Calculated properties

formula & space group & method & vibrational free energy (50 K) [meV/atom] & vibrational free energy (100 K) [meV/atom] & vibrational free energy (200 K) [meV/atom] & vibrational free energy (298 K) [meV/atom] & vibrational free energy (600 K) [meV/atom] & vibrational free energy (1000 K) [meV/atom] \\
\hline
magnesium fluoride & I4$_{1}$/amd & r2SCAN & 60 & 59 & 51 & 34 & -53 & -225 \\
Pb2(SeO4)F2 & C2/c & r2SCAN & 52 & 47 & 29 & 2 & -119 & -335 \\
zinc-blende mercury telluride & - & r2SCAN+rVV10 & 12 & 0.0 & -39 & -90 & -292 & -618 \\
PdBi$_{2}$O$_{4}$ & P4/ncc & r2SCAN & 52 & 49 & 35 & 12 & -97 & -299 \\
BeZnSe$_{2}$ & Cm & r2SCAN & 43 & 40 & 24 & -1 & -119 & -334 \\
KY2CuS4 & Cmcm & r2SCAN & 34 & 30 & 13 & -15 & -143 & -372 \\
Fe$_{5}$O$_{8}$ & C2/m & r2SCAN+U & 68 & 67 & 59 & 45 & -36 & -198 \\
NaNb3O8 & Pmmn & r2SCAN & 68 & 66 & 57 & 39 & -49 & -222 \\
BeLi$_{2}$SiTe$_{4}$ & I-4 & r2SCAN+rVV10 & 40 & 35 & 15 & -14 & -144 & -374 \\
CsAc3F10 & Fm-3m & r2SCAN & 34 & 29 & 10 & -21 & -155 & -392 \\
SnAlInF$_{6}$ & Cm & r2SCAN+rVV10 & 47 & 44 & 27 & 1 & -116 & -330 \\
Li$_{2}$Rb$_{2}$GeO$_{4}$ & P-1 & r2SCAN & 61 & 58 & 44 & 23 & -79 & -269 \\
MnMg$_{3}$Se$_{4}$ & Pmn2$_{1}$ & r2SCAN+rVV10 & 33 & 29 & 9 & -21 & -155 & -392 \\
V3O5F & Pmn21 & r2SCAN+U & 70 & 69 & 63 & 50 & -26 & -181 \\
trigonal selenium & P3$_{1}$21 & r2SCAN+rVV10 & 23 & 16 & -11 & -49 & -209 & -481 \\
Pb$_{2}$NaRbAs$_{2}$ & P3m1 & r2SCAN+rVV10 & 17 & 9 & -23 & -67 & -244 & -540 \\
Ba5Se4S & Immm & r2SCAN+rVV10 & 18 & 11 & -17 & -57 & -225 & -507 \\
silver indium telluride & I-42d & r2SCAN+rVV10 & 17 & 8 & -24 & -68 & -247 & -544 \\
La$_{2}$SrSe$_{4}$ & I-42d & r2SCAN+rVV10 & 22 & 16 & -8 & -44 & -200 & -465 \\
V$_{2}$TiSr$_{3}$O$_{9}$ & C2 & r2SCAN+U & 61 & 59 & 50 & 32 & -59 & -236 \\
Y3CrS6 & Pnnm & r2SCAN & 40 & 37 & 24 & 0.0 & -114 & -324 \\
strontium pyrotantalate & C2/m & r2SCAN & 62 & 59 & 47 & 26 & -74 & -263 \\
sodium hexahydroxyplatinate & P-3 & r2SCAN+rVV10 & 167 & 166 & 159 & 148 & 85 & -43 \\
BaNpO$_{4}$(OH)·H$_{2}$O & P-1 & r2SCAN & 126 & 124 & 113 & 95 & 9 & -154 \\